Computed values

CdI2-type hafnium(IV) sulfide, Ag substituting for Hf, with the pure elements as reservoirs; r2SCAN+rVV10 with HSE06 band edges (remark: not checked against measurements); E_form (EF at midgap): 6.84 eV; favoured charge state with the Fermi energy at the middle of the band gap: -1 e
interstitial O atom in the vicinity of the a-HfO2/a-InGaZn4O7 interface, 0.3 Å into the amorphous HfO2 from interface 2, bonded to 1 O at charge +2, bonded to 1 Hf + 1 In + 1 Zn at charge -2, Fermi level at the VBM of amorphous InGaZn4O7, against O2 molecules; hybrid DFT (HSE06) (remark: one site in one model; includes a wider rearrangement of the stack; its depth differs with its charge; not checked against measurements); ΔHf (q = +1): -0.81 eV
zinc-blende Si0.5Ge0.5 in F-43m, interstitial O atom neighboring P substituting for Ge, an ordered alloy, charge 0, spin 1/2, about Cs symmetry, nucleus: P with 1 O at 1.59 Å and 3 Si at 2.31 to 2.32 Å, part of the defect and with the most spin; PBEsol on HSE06 geometries (remark: this charge is never the stable one; probably depends on the cell's size; sensitive to the k-mesh); N↑ − N↓ in the atom's Voronoi cell: 0.080 electrons
alpha-quartz GeO2 in P3121, Hf on Ge's site, charge +1, spin 1/2, about C1 symmetry, nucleus: O with 2 Ge at 1.75 Å, 2.91 Å from the atom with the most spin; hybrid DFT (HSE06); p contribution to the site's PAW-sphere spin magnetisation: 0.017 electrons
gaseous SnCl3(NC4H8), name: trichloro(pyrrolidino)tin; G0W0@ωB97X-D3(BJ)//ωB97X-D3(BJ); electron binding energy of occupied level 1, numbered downward from the highest with degenerate levels taken together: 9.3 eV
amorphous Hf2Si2O5N2, reaction Si-N + HBr → Si-Br + H-N of one molecule with one Si-N bond, at one 1.75 Å bond picked for a low transition state and as typical, with the attacked Si bonded to 2 O and 2 N, and the leaving N to 3 Si at angles of 110° and 120° to the bond; PBE0-D3(BJ) on r2SCAN+rVV10 geometries (remark: a learned potential made the glass; the attacked bond doesn't fully break; a higher saddle may lie on the way); calculated zone-centre energy gap of the cell at the reaction's saddle point: 4.76 eV
CoSi2 in Fm-3m, cleavage through a sheet of Sn on Si sites in the (111) plane, fluorite-type structure, 2.05 Sn per nm² or 1 per 4 primitive cells of the plane, neutral cell, cut between atomic planes 1.53 Å apart, with Si outermost on both sides; RPBE on rescaled r2SCAN geometries (remark: not checked against measurements); change in work of separation per Sn solute atom vs. the undoped crystal, without surface relaxation: -1.18 eV; peak cohesive stress in unrelaxed cleavage, approximated by the stress at r2SCAN's peak-stress opening: 21.8 GPa; relative change in peak traction compared with the pure crystal, estimated at the r2SCAN peak opening: -13.3 %
aqueous half-reaction [TiF(OH)(H2O)4]²⁺ + e⁻ ⇌ [TiF(OH)(H2O)4]⁺; r2SCAN-D4/SMD//B3LYP-D4 with no outer waters and a literature proton hydration energy (remark: the same calculation in ωB97M-V/SMD missed its lab check; the method's mean absolute error on like measurements is 0.26 V); standard-state reduction potential referenced to SHE: -0.06 V
zinc-blende gallium monoarsenide, Hf substituting for Ga, neutral, 1 unpaired electron, 1e20 defects/cm³; HSE06 (partly with r2SCAN force constants) + T-matrix and Boltzmann transport (remark: the same calculation in r2SCAN missed its lab check; leaves out scattering by the defect's spin or reorientation; from a small supercell, whose images affect the defect strongly; the force constants are rough); mean phonon relaxation rate due to defect scattering at 0.5 THz: 0.15 ns⁻¹; mean phonon relaxation rate due to defect scattering at 1 THz: 3.1 ns⁻¹; mean phonon relaxation rate due to defect scattering at 1.5 THz: 80 ns⁻¹; mean phonon relaxation rate due to defect scattering at 2 THz: 94 ns⁻¹; mean phonon relaxation rate due to defect scattering at 3 THz: 53 ns⁻¹; mean phonon relaxation rate due to defect scattering at 4 THz: 7.4 ns⁻¹
[Ni(H2O)6]²⁺ + C6H18N4 = [Ni(C6H18N4)(H2O)2]²⁺ + 4 H2O (aqueous), ligand, in any protonation state: triethylenetetramine; r2SCAN-D4/SMD//B3LYP-D4 with no outer waters (remark: the same calculation in ωB97M-V/SMD missed its lab check; the method's mean absolute error on like measurements is 10.1 log units); log10 of the association constant at 25 °C: 27.8
rock-salt AlN co-doped with 8.33 at.% Zn and 8.33 at.% Sn (cation basis), stress-free, one quasi-random Al40Zn4Sn4N48 cell; r2SCAN+rVV10; effective CN of N: 5.9; mean interatomic distance from N to its bonded neighbors: 2.050 angstrom
non-crystalline In–Ga–Zn oxide with [In]:[Ga]:[Zn] = 4:1:1, O atom (bonded to 2 In and 1 Ga; 3.49 Å from the defect) at an O vacancy (charge 0; the missing O was bonded to 3 In; nearest metals In at 1.5 Å, In at 2.3 Å, In at 2.8 Å, In at 3.8 Å and In at 3.9 Å); DFT (r2SCAN) (remark: such values missed their lab check; a learned potential made the glass; includes a lasting rearrangement of the glass); ¹⁷O quadrupole coupling constant (C_Q): 3.98 MHz; EFG asymmetry parameter η: 0.62
the aqueous cleavage of the Si-N bond of Si(NHSiH3)2(NH2)-NHSiH3 (a cluster model of silicon nitride) by H2PO4⁻, 3 further explicit waters, etchant at 1 mol/L, associative path; ωB97M-V/SMD//B3LYP-D4 (remark: this method missed its lab check; the change with temperature is unreliable; ωB97M-V's Si-N barriers are far below those from measured etch rates); Gibbs free energy barrier at 80 °C (largest rise from the reactants or any preceding minimum): 48.9 kJ/mol; log10 of the per-bond transition state theory rate in s⁻¹ at 80 °C in 1 M etchant: 5.6; Gibbs free energy barrier at 160 °C (largest rise from the reactants or any preceding minimum): 66.5 kJ/mol; log10 of the per-bond transition state theory rate in s⁻¹ at 160 °C in 1 M etchant: 4.9
aqueous etching of the Si-C bond of SiF3-CH2SiH3, a cluster model of SiC or SiCO, by a pair of HF molecules, 3 further explicit waters, etchant at 1 mol/L, its parts already together, associative path; r2SCAN-D4/SMD//B3LYP-D4 (remark: this method missed its lab check); Gibbs free energy barrier at 25 °C (largest rise from the reactants or any preceding minimum): 123.5 kJ/mol; log10 k (Eyring, per bond, k in s⁻¹, 25 °C, 1 M preassociated etchant): -8.8
Ge-O bond breaking by OH⁻(aq) in GeO2 modeled as a Ge(OGeH3)(OH)2-OGeH3 cluster, 3 further explicit waters, etchant at 1 mol/L, associative path; ωB97M-V/SMD//B3LYP-D4 (remark: this method missed its lab check); ΔG(separated reactants → reactant complex) at 25 °C: -3.2 kJ/mol; G_rel of the Ge–O bond-forming, H-transfer transition state TS1 (25 °C, zero at separated reactants): 29.5 kJ/mol; ΔG(INT) vs. separated reactants (adduct, 25 °C): -10.9 kJ/mol; free energy of the second transition state (Ge–O bond breaking) relative to the isolated reactants at 25 °C: 27.5 kJ/mol; free energy of the product complex with respect to the isolated reactants at 25 °C: 1.4 kJ/mol
F/a-HfO2 at 6.7 F atoms nm⁻², surface Hf atom (bonded to 5 O and F, and to Br of the adsorbate; 3.2 Å below the adsorbate-free surface's top heavy atom) beside reacted HBr (split into Br (on Hf) and H (on O)), coverage 0.84 per nm²; r2SCAN+rVV10 (remark: one small patch, and a learned potential made the glass; the surface is metastable, as it has a lower form; other products may be lower); shortest Hf–O bond length: 2.05 angstrom; distance from Hf to its farthest bonded O neighbor: 2.74 angstrom; r(Hf-F): 2.12 angstrom; r(Hf_surf–Br_ads): 2.62 angstrom
BAs (F-43m) with Zn on 1.56% of the B sites (5.7×10²⁰ cm⁻³), periodic array of neutral dopants, at the undoped r2SCAN lattice, no spin-orbit coupling; TASK on r2SCAN geometries (remark: not checked against measurements); doping-induced shift of the lowest VBM-derived level: -0.717 eV; VBM spectral weight (lowest split component): 12 %; change in energy with doping of the next-to-lowest level arising from valence band edge splitting: 0.165 eV; VBM spectral weight (second split component from the bottom): 86 %
hexagonal lanthanum sesquioxide, Fe substituting for La, net spin 6 μB at charge +1 and 5 μB at charge 0; DD-r2SCAN (remark: the host also self-traps holes; such values missed their lab check); vertical emission energy for radiative capture of a hole by the defect in charge state 0: 0.18 eV; E_abs for hole photoemission to the valence band from q = +1 (vertical): 2.42 eV
loss of one H atom from adsorbed SiH4 to the Ru(0001) surface, leaving SiH3* and H*, at a chlorine precoverage of 6.9 atoms per nm², 1.02 nm² cell; harmonic transition-state theory on r2SCAN+rVV10//rev-vdW-DF2 (remark: the same calculation in rev-vdW-DF2 missed its lab check on clean surfaces' barriers; any barrier to entering the layer is left out); common logarithm of the reaction probability per surface collision from the gas phase at 300 °C, layer blocking not included: 0.0
non-crystalline In–Ga–Zn oxide with [In]:[Ga]:[Zn] = 1:3:6, Ga atom (bonded to 4 O and 1 H; to 4 O without the defect; 1.90 Å from the defect) at an O vacancy with one H 4.0 Å away (charge -1; as H on metal; the missing O was bonded to 2 Ga and 2 Zn; the metals nearest to the vacant site are Ga at 1.3 Å, Zn at 1.8 Å, Zn at 2.0 Å, Zn at 3.1 Å and Ga at 3.6 Å); HSE06 on r2SCAN geometries (remark: such values missed their lab check; a learned potential made the glass; metals trap two of the electrons, and in HSE06 such forms are almost never as stable as charge +1; includes a lasting rearrangement of the glass); ⁷¹Ga quadrupolar coupling constant C_Q: 14.4 MHz
non-polar Pbcn phase of HfO2 with 6.25% of the cations replaced by Ca and 12.5% by Ta, stress-free, one quasi-random Hf26Ta4Ca2O64 cell; HSE06 on r2SCAN+rVV10 geometries (remark: not checked against measurements); relative energy with respect to the ferroelectric Pca2_1 phase: -18.1 meV per formula unit
F-adsorbed Si(111) (θ = 1.3 F/nm², clean starting surface: 2×2 with adatoms and rest atoms), removal of one surface atom as SiF(g), 1.53 nm² cell; RPBE//r2SCAN+rVV10 (remark: not checked against measurements; an upper bound); removal energy of the most easily removed site found, with surface species providing any ligands: 4.05 eV
intermediate in the aqueous cleavage of the Si-O bond of Si(OH)3-OB(OH)2 (a cluster model of borosilicate glass) by OH⁻ with N(CH3)4⁺, 3 further explicit waters, etchant at 1 mol/L, its parts already together, associative path; at this point: adduct; ωB97M-V/SMD//B3LYP-D4; WBI of the Si–O bond to the leaving group: 0.51; central Si atomic charge (IAO): 1.87 e; IAO charge on the leaving O: -0.89 e
α-cristobalite SiO2(101) slab with single (Q3) silanols at a coverage of 4.9 nm⁻², N atom (in C8H23N4Ta; bonded to 2 C and Ta; accepting an H bond from O; one of 3 alike) of the adsorbed product of the step O-Ta(NMe2)4* + H → O-Ta(NMe2)3(NMeCH2)* + H2 (earlier: Ta(NMe2)5 binds at O-H and loses NMe2 as HNMe2), coverage 0.61 per nm²; HSE06 ΔSCF on r2SCAN+rVV10 geometries (remark: its lab check passed, but had no case like this; the product may have lower forms); N 1s core ionization energy (relative to the vacuum level of the surface with no adsorbate, calibrated using one experimental peak): 403.56 eV